Computed values

formula	symmetry	case	method	γ_surf [J/m²]
GaAlAsSb (010)	Pmc2_1	thickness t = 14.4 Å	hybrid DFT (HSE06)	0.49
Ta4Ru5Zn (110)	P4/mmm	thickness t = 6.7 Å	DFT (r2SCAN)	2.34